Computed values

Compound	Symmetry	Case	Functional	Result
wurtzite AlN	P63mc	B on Al's site next to Ca on Al's site, charge 0, spin 1/2, about Cs symmetry	hybrid DFT (HSE06)	combined contribution of all aluminum atoms to the net spin magnetisation 0.01 electrons; combined contribution of all boron atoms to the net spin magnetisation 0.00 electrons; combined contribution of all calcium atoms to the net spin magnetisation 0.00 electrons; combined contribution of all nitrogen atoms to the net spin magnetisation 0.99 electrons
α-Al2O3	R-3c	Rh on Al's site, charge +1, spin 1/2, about C1 symmetry	hybrid DFT (HSE06)	combined contribution of all aluminum atoms to the net spin magnetisation 0.01 electrons; combined contribution of all oxygen atoms to the net spin magnetisation 0.26 electrons; combined contribution of all rhodium atoms to the net spin magnetisation 0.73 electrons